DFT results

We ran PBEsol on HSE06 geometries on Al_Zr-Al_Zr in ordered Hf₀.₅Zr₀.₅O₂ (No. 7) (spin-1/2 center of approximate C1 symmetry in the -1 charge state, polar o-phase, Hf and Zr ordered on alternate (001) planes) (remark: this charge is never the stable one) and found that its N↑ − N↓ summed over all Al atoms is -0.01 electrons, its N↑ − N↓ summed over all Hf atoms is -0.01 electrons, its N↑ − N↓ summed over all O atoms is 1.01 electrons and its N↑ − N↓ summed over all Zr atoms is 0.00 electrons.
When N_O-Y_Al in sapphire (Al₂O₃) (defect charge 0, electron spin 1/2, point symmetry ~C1) is calculated with r2SCAN on HSE06 geometries, the N↑ − N↓ summed over all Al atoms is 0.00 electrons, the N↑ − N↓ summed over all N atoms is 0.82 electrons, the N↑ − N↓ summed over all O atoms is 0.15 electrons and the N↑ − N↓ summed over all Y atoms is 0.03 electrons.
When W_Al in w-AlN (charge state -1, S = 2, approximately Cs symmetry) is calculated with DFT-HSE06 (remark: sensitive to the k-mesh), the N↑ − N↓ summed over all Al atoms is 0.61 electrons, the N↑ − N↓ summed over all N atoms is 0.90 electrons and the N↑ − N↓ summed over all W atoms is 2.50 electrons.
When Al on Si's site next to Cl on C's site in 4H-SiC (P63mc) (4H polytype, charge +1, spin 1/2, on the hexagonal site of C and the hexagonal site of Si, about Cs symmetry) is calculated with r2SCAN on HSE06 geometries, the N↑ − N↓ summed over all Al atoms is 0.00 electrons, the N↑ − N↓ summed over all C atoms is 0.27 electrons, the N↑ − N↓ summed over all Cl atoms is 0.02 electrons and the N↑ − N↓ summed over all Si atoms is 0.71 electrons.
We ran r2SCAN on HSE06 geometries on Al_Si-Al_Si in zircon-type HfSiO₄ (-1 charge state, S = 1/2, symmetry close to Cs) (remark: this charge is never the stable one) and found that its N↑ − N↓ summed over all Al atoms is -0.01 electrons, its N↑ − N↓ summed over all Hf atoms is -0.03 electrons, its N↑ − N↓ summed over all O atoms is 1.04 electrons and its N↑ − N↓ summed over all Si atoms is 0.00 electrons.
When Al_Mg-Hᵢ in MgO (No. 225) (+1 charge state, S = 1/2, symmetry close to Cs) is calculated with DFT-HSE06 (remark: this charge is never the stable one), the N↑ − N↓ summed over all Al atoms is 0.00 electrons, the N↑ − N↓ summed over all H atoms is 0.51 electrons, the N↑ − N↓ summed over all Mg atoms is 0.02 electrons and the N↑ − N↓ summed over all O atoms is 0.47 electrons.
We ran DFT-HSE06 on Al on B's site next to Be on B's site in h-BN (P63/mmc) (at the measured lattice, charge +1, spin 1, about C1 symmetry) and found that its N↑ − N↓ summed over all Al atoms is 0.00 electrons, its N↑ − N↓ summed over all B atoms is -0.06 electrons, its N↑ − N↓ summed over all Be atoms is 0.00 electrons and its N↑ − N↓ summed over all N atoms is 2.06 electrons.
When Al_La-Oᵢ in A-type La₂O₃ (defect charge +1, electron spin 1/2, point symmetry ~C1) is calculated with DFT-HSE06, the N↑ − N↓ summed over all Al atoms is -0.01 electrons, the N↑ − N↓ summed over all La atoms is -0.01 electrons and the N↑ − N↓ summed over all O atoms is 1.01 electrons.
When Al_C-B_C in diamond (C) (+1 charge state, S = 1/2, symmetry close to Cs) is calculated with PBEsol on HSE06 geometries (remark: probably depends on the cell's size), the N↑ − N↓ summed over all Al atoms is 0.04 electrons, the N↑ − N↓ summed over all B atoms is 0.01 electrons and the N↑ − N↓ summed over all C atoms is 0.95 electrons.
When Al_Ga-Li_Ga in β-Ga₂O₃ (charge 0, spin 1, on the Ga site with 4 O at a mean 1.84 Å and the Ga site with 6 O at a mean 2.00 Å, about C1 symmetry) is calculated with DFT-HSE06, the N↑ − N↓ summed over all Al atoms is -0.01 electrons, the N↑ − N↓ summed over all Ga atoms is -0.04 electrons, the N↑ − N↓ summed over all Li atoms is -0.01 electrons and the N↑ − N↓ summed over all O atoms is 2.05 electrons.
We ran DFT-HSE06 on Al on Hf's site next to Si on Hf's site in monoclinic HfO2 (P21/c) (charge 0, spin 1/2, about C1 symmetry) (remark: a lower, rearranged state exists) and found that its N↑ − N↓ summed over all Al atoms is 0.00 electrons, its N↑ − N↓ summed over all Hf atoms is -0.02 electrons, its N↑ − N↓ summed over all O atoms is 1.02 electrons and its N↑ − N↓ summed over all Si atoms is -0.01 electrons.